| Compound | Symmetry | System | Functional | Remark | EA [eV] |
|---|---|---|---|---|---|
| MgCuAs | P63mc | (11-20) surface, 8.2 Å film | hybrid DFT (HSE06) | - | 3.80 |
| NaHF2 | Pnnm | (001) surface, 6.9 Å film | DFT-LDA | - | 2.05 |
| Hf2SSe3 | - | sheet | DFT (r2SCAN) | - | 5.00 |
| Cs₂KI₃ | - | (112̄0) thin film, t_film ≈ 10 Å, surface ∥ parent {110}_cubic, outermost Cs → Rb | HSEsol | - | 1.62 |
| ThIrBi(110) surface | F4̄3m | 4.8 Å thick | DFT (PBEsol) | - | 3.16 |
| ScBiTe₃ | R3m | free-standing 2D crystal, thickness of 2 layers | r²SCAN+D3(BJ) | doubtful | 5.76 |
| Fr₂HgF₂Cl₂(100) surface | I4/mmm | 5.0 Å thick | DFT (r2SCAN) | - | 2.48 |
| KHO | P21/c | (010) surface, 3.9 Å film | optB88-vdW | - | 0.51 |
| Sc₂Ag₂SnS₆(010) surface | C2/m | 5.6 Å thick | hybrid DFT (HSE06) | - | 3.63 |
| ordered Si₀.₅Ge₀.₅(100) surface | Fmmm | 13.7 Å thick hydrogen-passivated film | BEEF-vdW | - | 4.08 |
| germanium-III(100) surface | - | 5.9 Å thick hydrogen-passivated film | hybrid DFT (HSE06) | - | 3.49 |
| Sn₃TeSe₈ | - | free-standing 2D crystal | DFT (r2SCAN) | - | 5.19 |
| Hf₃S₂SeTe₃ | R3 | free-standing 2D crystal, 1 ML | optB88-vdW | doubtful | 4.75 |
| Li₂RaGeSe₄(100) surface | I4̄2m | 3.5 Å thick | hybrid DFT (HSE06) | - | 3.51 |
| Mo2RuTe4 | P-1 | (010) surface, 13.9 Å film | DFT-LDA | - | 4.62 |
| InGa₄P₄As(112̄0) surface | R3m | 3.9 Å thick | DFT (r2SCAN) | - | 3.61 |
| Ga₅N₂P₂Sb(112̄0) surface | R3m | 7.3 Å thick | hybrid DFT (HSE06) | doubtful: this k-mesh is coarse for a metal | 4.13 |
| MgZn₂N₂(112̄0) surface | P3̄m1 | 6.6 Å thick | WC | - | 3.50 |
| HfSeH2 | R-3m | sheet, 2 layers | rev-vdW-DF2 | - | 4.77 |
| BaMg₂O₃(100) surface | Immm | 5.3 Å thick | DFT (PBEsol) | - | 2.12 |
| diamond cubic elemental silicon(311) surface | - | 16.4 Å thick hydrogen-passivated film | hybrid DFT (HSE06) | - | 3.66 |
| ScInS₃ | Cmc2₁ | free-standing 2D crystal, 1 ML | r²SCAN+rVV10 | - | 4.42 |
| scheelite-type rubidium perrhenate(001) surface | - | 6.5 Å thick | DFT (r2SCAN) | - | 2.93 |
| TaMo₃ReS₁₀ | - | free-standing 2D crystal | optB88-vdW | - | 4.80 |